Computed values

transition-state theory on optB88-vdW//r2SCAN+rVV10 (no better than guessing on published processes) gives the initial uptake of WCl5 after the inhibitor (dimethylamino)trimethylsilane (100 Pa; a full layer wherever it stays) on bare TiN(100) versus amorphous SiO2 with 4.1 OH per nm² (precursor supplied at 10 Pa) (remark: r2SCAN+rVV10 missed its lab check on sticking probabilities; first steps on ideal surfaces, not a film's selectivity; one patch of a glass that a learned potential made; the slab has a lower form; this approach missed its lab check on selectivity) a decimal log of the ratio of uptake rates on TiN(100) and on SiO2 at 250 °C of 16.3.
r2SCAN+rVV10 gives the reaction B-O + H2O → B-OH + H-O of one molecule with one B-O bond in borophosphosilicate glass with three B and two P to 14 Si (modelled as Si28B6P4O75) (at one 1.37 Å bond picked as typical, with the attacked B bonded to 3 O, and the leaving O to 1 B and 1 Si at an angle of 138° to the bond, before the molecule comes) (remark: the glass is a bond-switching model) a net Bader charge of the boron atom under attack of 2.44 e and a Bader effective charge of the departing O atom of -1.64 e.
B2GP-PLYP-D3(BJ)//ωB97X-D3(BJ) gives electron-impact cracking of O2CH gas to CO2⁺ + H + 2e⁻ (parent molecule: the neutral radical of the formato ligand) (remark: not checked against measurements) a thermochemical threshold at 0 K of 13.13 eV.
ωB97M-V//r2SCAN+rVV10 gives the reaction Ni* + F* + Sn(acac)2(g) → Ni(acac)* + SnF(acac)(g) at a top Ni atom (originally bonded to 5 F) on NiF2(110) (1.20 nm² supercell) (remark: not checked against measurements) a reaction energy for uptake of the ligand of -0.89 eV.
r²SCAN predicts that the 24 In atoms in amorphous phase of InGaZnO4 (3 K/ps quench) (defect-free, melt-quenched sample 7) (remark: not checked against measurements; a learned potential made the glass) has a mean initial-state In 1s BE shift of the 9 atoms with 5 O nearest neighbors (vs. the overall In mean) of 0.15 eV and a mean initial-state In 1s BE shift of the 13 atoms with 6 O nearest neighbors (vs. the overall In mean) of -0.11 eV.
PW6B95-D3(BJ)//ωB97X-D3(BJ) gives the gas-phase reaction Ru(chd)(CO)2 + Si(OH)(OSiH3)3 → RuH(OSi(OSiH3)3)(chd)(CO)2 (second reactant: a molecular model of a lone silanol; surface modeled: silica; chd: 1,3-cyclohexadiene) (remark: not checked against measurements; part of the path wasn't followed, so the barrier may be higher) a Δ‡H at 298 K (singlet PES, referenced to separated reactants) of 65.4 kJ mol⁻¹.
TASK predicts that a C dangling bond (backed by three Si) with added NH2 near the interface of SiO2 on the polar faces of 4H-SiC (0.9 Å from the SiO2/4H-SiC(000-1) C-face interface (interface 2), on the 4H-SiC side) (remark: one site in one model; one charge is only metastable; a lower structure may be missing; the same calculation in HSE06 missed its lab check) has an E_t − E_v (+2/+1), 4H-SiC of -0.54 eV.
rev-vdW-DF2 gives a ferromagnetic Ni(111) slab with one O-for-Ni substitution 2.0 Å below the surface (relaxed O position: off-site) (remark: this method missed its lab check on pure metals; metastable, as the impurity lies over 1 eV lower away from the site) an E_sub (O vs. H2O(g) − H2(g), Ni vs. FM solid Ni) of 2.80 eV and a segregation energy relative to the equivalent site 4.0 Å below the surface (negative if this site is favored) of -0.21 eV.